surface reaction CH₃CH₂I_ads → C₂H₅_ads + I_ads on Mo(110) with 1.8 × 10¹⁴ cm⁻² of preadsorbed CH₂CHCHCH₂, lateral cell area: 1.12 nm² by harmonic transition-state theory on RPBE//rev-vdW-DF2 (remark: the layer has a lower arrangement that the search missed; any barrier to entering the layer is left out; the saddle is mainly another motion than the bond's breaking; further bonds break past the saddle) → log₁₀ of the reaction probability per gas-surface collision at 300 °C, without blocking by the layer -2.7
the reaction CH3OH* → CH3O* + H* on Ru(0001) precovered with 0.6 cymene per nm², 1.59 nm² cell, cymene: p-cymene by harmonic transition-state theory on r2SCAN+rVV10//rev-vdW-DF2 (remark: the same calculation in rev-vdW-DF2 missed its lab check on clean surfaces' barriers; any barrier to entering the layer is left out) → log₁₀ of the reaction probability per gas-surface collision at 300 °C, without blocking by the layer -1.0